compound	symmetry	theory	remark	ε∞ (isotropic average)	isotropically averaged refractive index n(λ → ∞)
Bi2Au2KRb2Cs	Pm	r2SCAN+D3(BJ)-ATM	doubtful	7.412	2.723
Al2CaTe2Se2	Pnc2	r2SCAN+D4	-	6.046	2.459